compound & case & method & remark & result \\
\hline
a-GaZnO (Ga:Zn = 1:1) & O atom (bonded to 2 Ga and 1 Zn; 2.67 Å from the defect) at an O vacancy holding two H (charge 0; as two H on metals; the missing O was bonded to 2 Ga and 1 Zn; nearest metals Ga at 1.7 Å, Ga at 2.9 Å, Ga at 3.1 Å, Zn at 3.6 Å and Ga at 3.7 Å) & HSE06 on r2SCAN geometries & such values missed their lab check; a learned potential made the glass; includes a lasting rearrangement of the glass & oxygen-17 quadrupolar coupling C_Q 5.54 MHz \\
a-GaZnO (Ga:Zn = 2:1) & O atom (bonded to 2 Ga and 2 Zn; 2.57 Å from the defect) at an O vacancy (charge 0; the missing O was bonded to 2 Ga and 1 Zn; nearest metals Zn at 1.3 Å, Ga at 1.6 Å, Ga at 2.8 Å, Ga at 3.2 Å and Ga at 3.5 Å) & LAK on r2SCAN geometries & such values missed their lab check; a learned potential made the glass; includes a lasting rearrangement of the glass & oxygen-17 quadrupolar coupling C_Q 2.26 MHz \\
amorphous InGaZnO4 (cooled at 3 K/ps) & O atom (of a hydroxyl; neighbours Ga at 1.83 Å (which has 4 O), Zn at 1.97 Å (5 O); H at 1.002 Å; 1.0 Å from the defect) at interstitial H (charge -1; as a hydroxyl; nearest metals Ga at 2.4 Å, Zn at 2.4 Å, In at 2.5 Å, In at 2.8 Å and Ga at 3.3 Å) & r²SCAN & such values missed their lab check; a learned potential made the glass; it may ionize in a larger cell; metals trap two of the electrons, and in HSE06 such forms are almost never as stable as charge +1; includes a lasting rearrangement of the glass & oxygen-17 quadrupolar coupling C_Q 5.93 MHz; quadrupolar asymmetry 0.57 \\
In-Ga-Zn oxide (amorphous, 2:1:2 metal atomic ratio) & O atom (bonded to 2 In, 1 Ga and 1 Zn at 1.88 to 2.41 Å), defect-free quenched configuration #7 & HSE06 on r2SCAN geometries & such values missed their lab check; a learned potential made the glass & oxygen-17 quadrupolar coupling C_Q 2.87 MHz \\
a-InGaO (In:Ga = 3:1) & O atom (bonded to 1 In and 2 Ga; 2.88 Å from the defect) at an O vacancy holding two H (charge 0; as two H on metals; the missing O was bonded to 2 In and 2 Ga; nearest metals Ga at 1.8 Å, In at 2.3 Å, Ga at 2.5 Å, In at 2.6 Å and Ga at 3.5 Å) & LAK on r2SCAN geometries & such values missed their lab check; a learned potential made the glass & oxygen-17 quadrupolar coupling C_Q 3.41 MHz \\
a-InGaO (In:Ga = 1:2) & O atom (bonded to 1 In and 2 Ga; 2.85 Å from the defect) at interstitial H (charge -1; as H on metal; nearest metals Ga at 1.5 Å, Ga at 2.8 Å, Ga at 3.0 Å, Ga at 3.3 Å and In at 3.4 Å) & r²SCAN & such values missed their lab check; a learned potential made the glass; usually not the lowest form at this charge & oxygen-17 quadrupolar coupling C_Q 4.94 MHz; quadrupolar asymmetry 0.35 \\
a-InGaO (In:Ga = 2:1) & O atom (bonded to 2 In and 1 Ga at 1.84 to 2.11 Å), defect-free quenched configuration #8 & HSE06 on r2SCAN geometries & such values missed their lab check; a learned potential made the glass & oxygen-17 quadrupolar coupling C_Q 4.87 MHz \\
amorphous In-Ga oxide (In:Ga = 1:5) & O atom (bonded to 3 Ga; to 4 Ga without the defect; 3.79 Å from the defect) at an O vacancy holding one H (charge +1; as H on metal; the missing O was bonded to 3 Ga; nearest metals Ga at 1.8 Å, Ga at 2.0 Å, Ga at 2.1 Å, Ga at 3.1 Å and Ga at 3.6 Å) & r²SCAN & such values missed their lab check; a learned potential made the glass & oxygen-17 quadrupolar coupling C_Q 5.25 MHz; quadrupolar asymmetry 0.12 \\